Calculated properties

PET-MAD-S 1.6 (machine-learned potential) run on Pb2CdSnS4 in R3m finished: lowest optical phonon at the zone centre (negative if imaginary) = 33.52 cm⁻¹
MACE-MPA-0 (machine-learned potential) run on Fe3Co2Ni5 in P3m1 finished: lowest optical phonon at the zone centre (negative if imaginary) = 34.86 cm⁻¹
LDA run on Ba2AuO2I in R-3m finished: lowest optical phonon at the zone centre (negative if imaginary) = 45.56 cm⁻¹
PBEsol run on Co-Ga-Al compound Co5GaAl4 in P4/mmm finished: lowest optical phonon at the zone centre (negative if imaginary) = 101.4 cm⁻¹